Computed values

ZrTiSi2 in Pmn21 | vdW-DF-C09 | computed bandgap energy 0.00 eV
MoSO6 in Pmn21 | HSE06 hybrid DFT (remark: doubtful: so small a gap may close between the k-points) | computed bandgap energy 0.09 eV
B1 potassium fluoride | HSE06@PBE | computed bandgap energy 8.43 eV [experiment: band gap = 10.7 eV (rocksalt)]
LaY2AlO6 in Cm | HSE06@PBE | computed bandgap energy 4.60 eV
BaPbZr2O6 in P4/mmm, +1.5% uniaxial strain along [110] | rSCAN | computed bandgap energy 3.73 eV
selenium in Pmma, +1.5% biaxial strain in the (010) plane | GGA-PBE | computed bandgap energy 0.00 eV [experiment: unstrained Se (P3121): band gap = 1.74 eV]
B4 magnesium oxide | HSE06+D3(BJ)-ATM | computed bandgap energy 5.09 eV [experiment: MgO (rock-salt, Fm-3m): band gap = 7.8 eV (approximate)]
PtPdTe4 in C2/m, +1.6% biaxial strain in the (001) plane | GGA-PBEsol | computed bandgap energy 0.00 eV
Mg2AsCl in R3m | PBEsol+SOC | computed bandgap energy 0.00 eV
Mg2CuZnO4 in R3m | HSE03 | computed bandgap energy 0.00 eV
IrPtSi2 in P2_1/m, +1.5% biaxial strain in the (100) plane | GGA-PBE | computed bandgap energy 0.00 eV
Na2AuP in Cmcm, +0.5% uniaxial strain along [001] | GW (G0W0 from PBE) | computed bandgap energy 0.56 eV
GeBiSbSe4 in I-4m2, at 8 GPa | rSCAN | computed bandgap energy 0.00 eV
ordered Ga0.5Al0.5P0.5Sb0.5 in R3m, -2.25% biaxial strain in the (0001) plane | rSCAN | computed bandgap energy 0.00 eV
CsRbGeI6 in F-43m, on the lattice of CsRbSnI6 | HSE06 hybrid DFT | computed bandgap energy 0.26 eV
YZnGaO4 in R3m, +1.6% biaxial strain in the (10-10) plane | HSE06 hybrid DFT | computed bandgap energy 4.00 eV